Computed values

dissociative electron attachment to gas-phase TiF2(NH3) yielding F⁻ and TiF(NH3) by ωB97M-V//ωB97X-D3(BJ) (remark: not checked against measurements; a ground state's spin is unsure) => 0 K thermochemical limit for the reaction 3.39 eV